Task: estimate the r2SCAN meta-GGA result for Sc3PdGa3Si2 in P-62m, No. 189.
Answer: mean Bader charge (Sc) 1.50 e, mean Bader charge (Pd) -1.26 e, mean Bader charge (Ga) -0.13 e and mean Bader charge (Si) -1.42 e

Q: What does r²SCAN+rVV10 give for KI4Br in P-1, No. 2?
A: The mean Bader charge (K) is 0.84 e, the mean Bader charge (I) is -0.10 e and the mean Bader charge (Br) is -0.43 e.